First-principles data

Compound  Symmetry  System  Method  Remark  Substitution energy E_sub [eV]
monoclinic TiMoAl6 intermetallic  C2/m  lead on the molybdenum site, 1 out of 6  r2SCAN+rVV10  doubtful: it includes the strain energy of another functional's geometry  4.75
rhombohedral scandium indium gallium nitride (Sc2In2GaN5)  R3m  sulfur on the nitrogen site (next to 3 In and 3 Sc), 1 out of 20  PBEsol  -  1.53
cubic NaI (sodium iodide)  Fm-3m  silver on the sodium site, 1 out of 16  r2SCAN  doubtful: it includes the strain energy of another functional's geometry  2.61
WS2  -  V substituting for W in a sheet, 1 in 12  PET-OMat-S (machine-learned potential)  -  -0.44
orthorhombic potassium lanthanum titanium oxide (KLaTi2O6)  Pmm2  nitrogen on the oxygen site (site 4 of 4), 1 out of 24  MACE-MPA-0 (machine-learned potential)  -  4.67
beta-silicon nitride  P63/m  oxygen on the nitrogen site (site 2 of 2), 1 out of 16  PBE  doubtful  0.97
orthorhombic Pd2GeSi  Pmc21  aluminum on the silicon site, 1 out of 8  PBE  -  -0.69
α-lanthanum disulfide  P21/c  antimony on the sulfur site (next to 5 La), 1 out of 16  SevenNet-l3i5 (machine-learned potential)  -  3.35